Within r²SCAN+SOC, La$_{6}$Al$_{2}$O (Fm$\bar{3}$m) is found to have a calculated bandgap energy of 0.0 eV. Within hybrid DFT (HSE06), MnCo$_{2}$Al (Fm$\bar{3}$m) is found to have a calculated bandgap energy of 0.0 eV. Within hybrid DFT (HSE06), BeHg$_{4}$Se$_{5}$ (I$\bar{4}$) is found to have a calculated bandgap energy of 0.6 eV. Within PBE0-1/3+SOC, Cu$_{2}$GeSTeSe (P2$_{1}$) is found to have a calculated bandgap energy of 2.2 eV. Cs3RbCl4 (Cmmm) was studied in DFT (PBEsol), where its calculated bandgap energy equals 4.8 eV. Ti$_{2}$Ga (I4/mmm) was studied in hybrid DFT (HSE06), where its calculated bandgap energy equals 0.0 eV. Li2PtSn (F-43m) was studied in hybrid DFT (HSE06), where its calculated bandgap energy equals 0.0 eV. Sr$_{3}$GeO$_{5}$ (P$\bar{4}$3m) (at 5 GPa) was studied in TPSSh, where its calculated bandgap energy equals 3.6 eV. Y$_{4}$PNS$_{2}$ (P2/m) was studied in LDA (VWN), where its calculated bandgap energy equals 0.0 eV. Within r²SCAN+D3(BJ), TbSBr (Pmmn) (remark: not the ground state) is found to have a calculated bandgap energy of 1.3 eV. Within vdW-DF3-opt2, Co$_{3}$NiSi$_{4}$ (R3) is found to have a calculated bandgap energy of 0.0 eV. Within hybrid DFT (HSE06), θ-TaN (+1.5% biaxial strain in the (10-10) plane) is found to have a calculated bandgap energy of 0.0 eV. Experimentally, unstrained TaN (ε, hexagonal, P-62m) has a band gap of 0 eV (a metal, no gap). CaAg$_{2}$SiS$_{4}$ (I222) was studied in optB88-vdW, where its calculated bandgap energy equals 0.4 eV. CdZnS$_{2}$ (P$\bar{4}$m2) (at 1 GPa) was studied in MS2, where its calculated bandgap energy equals 1.8 eV. InGa$_{3}$PSb$_{3}$ (Pmm2) was studied in hybrid DFT (HSE06), where its calculated bandgap energy equals 0.5 eV. TaAl$_{2}$ (Cmmm) was studied in hybrid DFT (HSE06), where its calculated bandgap energy equals 0.0 eV. Within DFT (PBEsol), SrBi$_{2}$TiO$_{6}$ (R3) (at 4 GPa) is found to have a calculated bandgap energy of 2.7 eV. Nb (Cccm) was studied in hybrid DFT (HSE06), where its calculated bandgap energy equals 0.0 eV. Experiment gives Nb (phase not stated) a band gap of 0 eV (a metal, no gap). Within hybrid DFT (HSE06), alpha-V2O5 (Pmmn) (remark: doubtful: it relaxed to a cell whose proportions differ from the given one's by over 8%) is found to have a calculated bandgap energy of 3.7 eV. As measured, it has a band gap of 2.2 eV (indirect). BaLa$_{2}$Se$_{3}$ (P$\bar{3}$m1) was studied in DFT (r2SCAN), where its calculated bandgap energy equals 0.0 eV. Mg$_{2}$V$_{3}$O$_{8}$ (P6$_{3}$mc) (on the lattice of Mg2Mo3O8) was studied in hybrid DFT (HSE06) (remark: doubtful: the cells may differ in a second way, such as a distortion that only some of them made, so their differences needn't come from the stated change), where its calculated bandgap energy equals 2.4 eV. Sr$_{2}$Bi$_{2}$O$_{7}$ (Imma) (-1% biaxial strain in the (010) plane) was studied in DFT (LDA), where its calculated bandgap energy equals 0.4 eV. Within RS-DDH, chalcopyrite CuAlS$_{2}$ is found to have a calculated bandgap energy of 3.3 eV. Experimentally, it has a band gap of 3.5 eV (chalcopyrite). Within DFT (PBEsol), SrGa$_{2}$Se$_{2}$Te$_{2}$ (Cccm) is found to have a calculated bandgap energy of 0.9 eV. Within DFT (PBEsol), AgZnAsO$_{4}$ (I$\bar{4}$) is found to have a calculated bandgap energy of 0.7 eV. YCuOSe (P4/nmm) was studied in DD-PBE0, where its calculated bandgap energy equals 2.3 eV. As measured, it has an optical gap of 2.58 eV (polycrystal, bulk). Within hybrid DFT (HSE06), HfZrSb (C2/c) is found to have a calculated bandgap energy of 0.0 eV. Within SCAN+rVV10, Nb2ZnC (P63/mmc) (+1% biaxial strain in the (10-10) plane) is found to have a calculated bandgap energy of 0.0 eV. VN (I41md) was studied in SCAN0 (remark: doubtful), where its calculated bandgap energy equals 1.0 eV. Experimentally, VN (NaCl type, Fm-3m) has a band gap of 0 eV (a metal, no gap). Within PBE0+SOC, Al$_{2}$GeS (I$\bar{4}$2d) is found to have a calculated bandgap energy of 2.4 eV. Within hybrid DFT (HSE06), Rb$_{3}$La$_{3}$S$_{3}$Te$_{2}$Se (Cm) (on the lattice of K3La3S3Te2Se) is found to have a calculated bandgap energy of 2.6 eV. Within HSE03, Pb$_{3}$ZnSe$_{2}$Te$_{2}$ (R$\bar{3}$m) is found to have a calculated bandgap energy of 0.3 eV.